Q: What does GFN1-xTB (tight binding) give for Bi3Te2Se [P3m1, No. 156] (-2.4% biaxial strain in the (0001) plane)?
A: The volume is 29.1 Å³ per atom.

Q: What does DFT-PBE give for antifluorite K2PtCl6 [Fm-3m]?
A: The lattice constant a is 10.00 Å, the density is 3.224 g/cm³ and the mean distance to the nearest neighbour is 2.609 Å.
In experiments on it, a = 9.76 Å (K2PtCl6 type) and the density is 3.499 g/cm³.

Task: estimate the DFT-PBEsol result for LaGdB12 [Fm-3m, No. 225] (-1% uniaxial strain along [110]).
Answer: volume 9.9 Å³ per atom

Q: What does DFT-PBEsol give for Cd4Se3Te [R-3m, No. 166]?
A: The density is 7.188 g/cm³, the mean distance to the nearest neighbour is 2.836 Å, the lattice constant a is 4.028 Å, the lattice constant c is 40.15 Å and the mean distance from the Cd site to its 6 nearest neighbours is 2.867 Å.

Task: estimate the PET-MAD-S 1.6 (machine-learned potential) result for Mg5S4Te [I-4m2, No. 119].
Answer: shear modulus (Hill average) 20.28 GPa, Young's modulus (Hill average) 53.95 GPa, elastic constant C11 86.54 GPa, elastic constant C12 27.87 GPa, elastic constant C13 45.61 GPa and elastic constant C33 64.92 GPa

Task: estimate the DFT-PBE result for Nb2AsP [Imm2, No. 44] (-1% uniaxial strain along [100]).
Answer: lowest optical phonon at the zone centre (negative if imaginary) 155.9 cm⁻¹

Q: What does PBE+U give for CaLaNi2O5 [P4/mmm]?
A: The magnetic moment is 0.00 μB per atom.

Q: What does DFT-PBE give for Al5As3Sb2 [Imm2, No. 44]?
A: The electron effective mass is 0.35 electron masses.

Q: What does PET-OMAD-S (machine-learned potential) give for AlGaAs2 [Pm]?
A: The volume is 22.8 Å³ per atom.

Q: What does r2SCAN+rVV10 give for Hf5Co4Ni [P4/mmm, No. 123]?
A: The magnetic moment is 0.35 μB per atom.

Q: What does DFT-PBE give for SrIn2S4 [Cccm, No. 66] (+4.5% shear strain between [010] and [100])?
A: The calculated smallest direct gap is 2.122 eV.

Task: estimate the rev-vdW-DF2 result for hexagonal graphite (C).
Answer: lowest optical phonon at the zone centre (negative if imaginary) 46.46 cm⁻¹

Q: What does DFT-PBE give for InPb4Te5 [I4/mmm, No. 139]?
A: The calculated band gap is 0.00 eV.

Q: What does PBEsol+D3(BJ) give for GaAlSe3 [C2/m, No. 12] (remark: doubtful: the gap is so narrow that the bands may be inverted)?
A: The hole mass (harmonic mean over directions) is 0.385 m_e.

Q: What does MACE-MPA-0 (machine-learned potential) give for In5As3Sb2 [I-4m2, No. 119] (-2.4% biaxial strain in the (001) plane)?
A: The volume is 31.6 Å³ per atom.

Task: estimate the vdW-DF result for GeSi2C2 [R3m, No. 160].
Answer: density of states within about 0.2 eV of the Fermi level 0.257 states/eV per atom